{"compound": "amorphous SiO2 with a surface OH density of 4.1 nm⁻²", "system": "band of the O-H stretch of hydrogen-bonded OH bonded to Si (the 3rd highest in wavenumber of 3 such; one mode per cell) at the reacting site after the step O-H* + SiMe3(OEt) → O-SiMe2(OEt)* + CH4, 1.5 nm² per periodic cell", "method": "DFT (PBEsol)", "remark": "such values missed their lab check in r2SCAN+rVV10; one small patch, and a learned potential made the glass; the product may have lower forms", "harmonic wavenumber [cm-1]": 2847}